Computed values

Q: What does DFT (r2SCAN) give for Ru_In in zinc-blende InP (net spin 1 μB at charge 0 and 2 μB at charge -1) (remark: one charge would lose its carrier to a band; from an extrapolated curve; such barriers missed their lab check, and real ones can be far lower)?
A: The classical barrier for hole capture at charge state -1 (configuration-coordinate diagram) is 1.43 eV.

Q: What does r2SCAN+rVV10 give for an NbOI2-type monolayer of NbOCl2 (at -1% biaxial strain, uniform polarization reversal at fixed lattice) (remark: not checked against measurements)?
A: The barrier to ferroelectric switching is 5.73 meV per 8-atom cell.

Q: What does RPBE give for Rh_1 on clean IrO2(110) (unreacted with the surface) (remark: the same calculation in r2SCAN+rVV10 missed its lab check; the thin slab distorts)?
A: The energy gain on adsorption of an isolated atom, E(slab) + E(free atom) − E(adatom/slab) is 3.16 eV.

Q: What does PBEsol ΔSCF on r2SCAN+rVV10 geometries give for a Cl atom (bonded to 3 Ir of the surface) of the adsorbed product of the step WCl5 → WCl4* + Cl* on clean (111) surface of iridium (coverage 0.98 per nm²) (remark: its lab check passed, but had no case like this; the product may have lower forms)?
A: The Cl 2p3/2 binding energy (referenced to the Fermi level, calibrated to one measured line) is 198.80 eV.

Task: estimate the RPBE result for V at the Cu(111)/TaN(0001) coincidence interface with N-terminated WC-type TaN (one solute atom per 0.66 nm², matched at 4:3 surface cells, rotated by 30°, TaN strained by -0.6% and -0.6%) (remark: not checked against measurements; an idealized interface, with no sites tried inside the TaN; the two sides sheared, so it depends on the coverage).
Answer: segregation energy at the preferred site with respect to the substitutional position in bulk Cu (negative = exothermic) -2.81 eV

Q: What does DFT (PBEsol) give for Zn hopping along the Rh/TiN coincidence interface (Rh(111) ∥ TiN(111), N-terminated) (matched at 16:13 surface cells, rotated by 13.9°, TiN strained by -0.4% and -0.4%) (remark: the same calculation in r2SCAN missed its lab check; an idealized interface)?
A: The segregation energy referenced to the solute's lowest-energy site in bulk Rh (negative values favor segregation) is -0.38 eV.

Q: What does LAK on r2SCAN geometries give for an O atom (bonded to 4 Zn; 3.72 Å from the defect) at interstitial H (charge +1; as a hydroxyl; nearest metals Zn at 2.4 Å, Ga at 2.5 Å, Zn at 2.6 Å, Zn at 2.6 Å and Zn at 2.8 Å) in gallium zinc oxide (amorphous, 1 Ga per 5 Zn) (remark: such values missed their lab check; a learned potential made the glass; includes a lasting rearrangement of the glass; the sign means little, as η is near 1)?
A: The oxygen-17 quadrupolar coupling C_Q is -2.96 MHz.

Q: What does PBEsol on HSE06 geometries give for the Ge_Al-Va_Al associate in wurtzite AlN (charge 0, spin 1, about C1 symmetry, nucleus: Al with 4 N at 1.87 to 1.92 Å, 4.59 Å from the atom with the most spin) (remark: the isotropic part lacks core polarization)?
A: The ²⁷Al isotropic hyperfine coupling constant is -10.7 MHz and the b(²⁷Al) = (A∥ − A_iso)/2 is 0.37 MHz.

Q: What does optB88-vdW//rev-vdW-DF2 give for the overall reaction MoCl4(g) + 10 SiH2Cl2(g) = MoSi2(s) + 8 SiHCl3(g) + 6 H2(g) (remark: this method missed its lab check, putting depositions too far uphill)?
A: The reaction energy from total electronic energies is -4.09 eV, the reaction free energy ΔG(T = 200 °C, pi = 1 bar for each gas) is -5.11 eV, the reaction free energy ΔG(T = 300 °C, pi = 1 bar for each gas) is -5.27 eV and the reaction free energy ΔG(T = 400 °C, pi = 1 bar for each gas) is -5.45 eV.

Task: estimate the B3LYP-D4/C-PCM result for transition state 2 for aqueous-phase rupture of the Ga–P bond by H₂O in a Ga(OH)2(H2O)-PH2 cluster representing GaP (6 further explicit waters, in pure water, hydrolysis; at this point: Ga-P breaks).
Answer: imaginary frequency (absolute value) 45 cm^-1

Q: What does PW6B95-D3(BJ)//ωB97X-D3(BJ) give for the gas-phase reaction of Cu(dmap)2 with atomic hydrogen to give Cu(CH3N(CH3)CH2C(CH3)O)(dmap) and H2 (dmap: 1-dimethylamino-2-propoxide) (remark: the same calculation in ωB97M-V missed its lab check on activation energies; spin-contaminated)?
A: The Δ‡H at 298 K (singlet PES, referenced to separated reactants) is -6.8 kJ mol⁻¹.

Task: estimate the r2SCAN-D4//ωB97X-D3(BJ) (ωB97X-V for some structures) result for gas-phase silyl group transfer between MoBr4 and SiH2Cl2 producing Mo(SiHCl2)Br3 and HBr (remark: not checked against measurements).
Answer: Δ‡H at 298 K (triplet PES, referenced to separated reactants) 115.9 kJ mol⁻¹

Task: estimate the HSE06//r2SCAN+rVV10 result for initially bare rutile-phase GeO2(110) with O replaced by F (2 F per O) at an areal density of 2.8 O nm⁻² (1.07 nm² cell) (remark: sensitive to the slab's thickness).
Answer: vacuum-level shift ΔE_vac from the unmodified surface, with the slab-interior potential as reference 0.75 eV

Q: What does ωB97X-D3(BJ) give for the reactant complex of the gas-phase protolysis TaClF4 + HCl → TaCl2F3 + HF (singlet)?
A: The r_H–F (bond formed during the reaction) is 2.51 Å and the H–F Mayer BO (bond made in the reaction) is 0.00.

Q: What does PBE0-D3(BJ)/SMD//B3LYP-D4 give for the aqueous cleavage of the Si-O bond of Si(OH)3-OC(O)CH3 (a cluster model of deposited SiO2) by acid hydrolysis with H3O⁺ (3 further explicit waters, etchant at 1 mol/L, associative path) (remark: this method missed its lab check; probably too high, as the hydronium must stay beside the bond)?
A: The ΔG‡(25 °C, largest rise from reactants or any earlier minimum) is 60.3 kJ mol⁻¹ and the log₁₀(k_TST/s⁻¹) per bond (25 °C, [etchant] = 1 M) is 2.2.

Q: What does LAK on r2SCAN geometries give for an O atom (bonded to 4 In at 2.09 to 2.25 Å) in In2O3 in the amorphous phase (defect-free, quenched sample 5) (remark: such values missed their lab check; a learned potential made the glass)?
A: The oxygen-17 quadrupolar coupling C_Q is 2.89 MHz.

Q: What does r2SCAN on r2SCAN+rVV10 geometries give for an N atom (bonded to H and 2 Si, and to La of the surface) of intact adsorbed SiMe3(NHSiMe3) on bare hexagonal La2O3(0001) (coverage 0.83 per nm²) (remark: a little less sure, as it converged slowly)?
A: The atoms-in-molecules (AIM) charge on N with the core vacancy present and its charge counted is -1.57 e and the adsorbate Bader electron gain in the core-hole state (overstates charge transfer) is 0.11.

Task: estimate the LC-ωPBE-D3(BJ)/SMD//B3LYP-D4 result for the aqueous oxidation of the Si-Si bond of SiF3-SiH2SiH3 (a cluster model of silicon) by HO2⁻ (3 further explicit waters, etchant at 1 mol/L, multistep oxidation) (remark: this method missed its lab check; no saddle was found, so a constrained structure stands in for it).
Answer: ΔG‡(TS1) vs. separated reactants (Si–O formation + H transfer, 25 °C) 19.6 kJ mol⁻¹

Task: estimate the rev-vdW-DF2 result for Cu_Ti in TiSi(210) (Si/Ti-terminated, site depth 3.1 Å) (axes b < c < a) (remark: this method missed its lab check on pure metals).
Answer: formation energy of substitutional Cu on the Ti site (referenced to the elemental solids) 2.69 eV and energy of the impurity at this site relative to the same kind of site 5.1 Å deep (negative means more stable here) -0.17 eV

Q: What does PBEsol ΔSCF on r2SCAN+rVV10 geometries give for an N atom (bonded to 2 C and Si, and to Ta of the surface; one of 2 alike) of intact adsorbed SiH(NMe2)3 on clean (100) facet of the cubic polymorph of TaN (distorted structure) (coverage 0.65 per nm²) (remark: not checked against measurements; the thin slab distorts; the surface is metastable, as it has a lower form; the slab is probably too thin, so it may be 0.4 eV off; the hole is probably overscreened in this small cell)?
A: The chemical shift ΔEb of the N 1s core level, vacuum-referenced by adding the adsorbate-free surface's work function, relative to N bound to 2 C and Si in an isolated HSi(NMe2)3 molecule is -0.86 eV.

Task: estimate the hybrid DFT (HSE06) result for the Nb_Hf-Y_Hf associate in monoclinic HfO2 (charge -1, spin 1/2, about C1 symmetry, nucleus: O with 1 Nb at 2.02 Å and 2 Hf at 2.07 to 2.12 Å, 2.02 Å from the atom with the most spin) (remark: the sign means little, as η is near 1).
Answer: ¹⁷O nuclear quadrupole coupling e²Qq/h -1.59 MHz and electric field gradient asymmetry parameter 0.96

Task: estimate the BEEF-vdW on rev-vdW-DF2 geometries result for an ordered monolayer of the phosphonic acid C8H19O3P (R-PO(OH)2 → RPO3* + H2, R = octyl) on (111) face of bare nickel (remark: not checked against measurements; a small difference, which magnifies errors).
Answer: energy change per molecule added on taking the packing density from 3.21 to 3.85 per nm² (negative if energy is released) 1.6 eV and energy change per molecule added on taking the packing density from 3.85 to 4.81 per nm² (negative if energy is released) -1.3 eV

Task: estimate the RPBE ΔSCF on r2SCAN+rVV10 geometries result for a C atom (bonded to 3 H and N; one of 8 alike) of intact adsorbed Sn(NMe2)4 on bare NiSi(010), in the setting Pnma, whose b is the shortest axis (coverage 0.44 per nm²) (remark: its lab check passed, but had no case like this; the thin slab distorts; the surface is metastable, as it has a lower form; at best metastable, as a reacted form is lower; a charge-transfer final state, so the main line may lie higher).
Answer: C 1s binding energy (referenced to the Fermi level, calibrated to one measured line) 285.22 eV

Task: estimate the PBEsol ΔSCF on HSE06 geometries result for a Ge atom (bonded to 3 Ge at 2.49 to 2.50 Å; 3.9 Å from the defect's centre; 0.6 Å into the Ge from the interface) at interstitial H (charge -1; 2.6 Å into the amorphous GeO2 from the interface) in a stack of GeO2 layer on the (001) surface of germanium (remark: atoms' shifts narrowly missed their lab check; one small model of the interface; atoms move off their sites; the H stays a proton, with its electrons on the stack's own atoms).
Answer: Ge 2p binding energy shift with respect to the average in the interior of defect-free germanium -0.91 eV, initial-state term of the Ge 2p XPS chemical shift, measured from the mean peak position within the Ge layer of the defect-free model -1.00 eV and screening contribution to the Ge 2p binding-energy shift with respect to the average inside the germanium without the defect 0.09 eV